## HCOOH(ads) → HCO(ads) + OH(ads) on Ni(111)
harmonic transition-state theory on optB88-vdW//rev-vdW-DF2 results
remark: the same calculation in rev-vdW-DF2 missed its lab check on barriers
log10 of the forward rate constant in s⁻¹ (200 °C): 5.0
log10 of the forward rate constant in s⁻¹ (300 °C): 6.2
log10 of the forward rate constant in s⁻¹ (400 °C): 7.1
log10 of the backward rate constant in s⁻¹ (300 °C, per site at unit coverages): 4.7
log10 of the reaction probability per collision from the gas (300 °C): -4.2

## elementary step Ru(CH₂C(CH)CH₂)(ads) → Ru(ads) + CH₂C(CH)CH₂(ads) on the Ru(101̄5) surface
rev-vdW-DF2 results
remark: this method puts whole depositions too far uphill
reaction energy (each species adsorbed separately): -0.19 eV